Computed values

With r2SCAN+rVV10, we obtain for CsSbTe4 (P21/c) (temperature: 300) a lattice thermal conductivity along the most conductive direction at 300 K (BTE, r2SCAN) of 0.62 W m⁻¹ K⁻¹, a κ_L (avg., isotopically pure, 300 K, r2SCAN-BTE) of 0.43 W m⁻¹ K⁻¹, a four-phonon scattering fraction for heat-carrying modes at 300 K from the Boltzmann transport equation with r2SCAN of 11.0 %, a phonon mean free path at 50% cumulative lattice thermal conductivity at 300 K (BTE, r2SCAN) of 6.2 nm, a r2SCAN-BTE κ_l ∥ a at 300 K of 0.61 W m⁻¹ K⁻¹ and a lattice thermal conductivity along the b axis at 300 K (BTE, r2SCAN) of 0.24 W m⁻¹ K⁻¹.